According to PBEsol, Ba2CaTi3O9 (space group Amm2) (-0.75% biaxial strain in the (001) plane) has a calculated lowest direct band-gap energy E_dir of 2.662 eV.